Simulation summary

With optB86b-vdW on r2SCAN geometries, we obtain for Rh impurity in IrO2 (#136) (rich limits set by the pure elements or spontaneous vacancies, ignoring other compounds) (remark: the same calculation in r2SCAN missed its lab check) an equilibrium activation energy of diffusion by Ir vacancies, from its most stable site (Ir-rich) of 7.44 eV and an equilibrium activation energy of diffusion by Ir vacancies, from its most stable site (O-rich) of 4.60 eV.